Simulation summary

Calculations on the initial uptake of HfCl4 after the inhibitor bis(dimethylamino)dimethylsilane (100 Pa; a full layer wherever it stays) on bare Pt(111) versus amorphous SiO2 with 4.1 OH per nm² (precursor at 10 Pa) with transition-state theory on rev-vdW-DF2//r²SCAN+rVV10 (no better than guessing on published processes) (remark: this method missed its lab check on sticking probabilities; first steps on ideal surfaces, not a film's selectivity; one patch of a glass that a learned potential made; the slab has a lower form; this approach missed its lab check on selectivity; uptake on Pt(111) may be too high; uptake on SiO2 is rough) yield a log10(R_Pt(111)/R_SiO2) for uptake at 150 °C of 1.6 and a log10(R_Pt(111)/R_SiO2) for uptake at 250 °C of 2.2.